DFT results

crystal & system & functional & remark & mean Bi–host bond length in the ninth atomic layer [angstrom] \\
\hline
clean Si(001)-2×1 terminated by a monolayer of Ge & neutral Bi atom on Si's site, cell cross-section 2.36 nm² parallel to the surface & r²SCAN+rVV10 & the reference's carrier lies at the surface, so it depends on that one's depth & 2.62 \\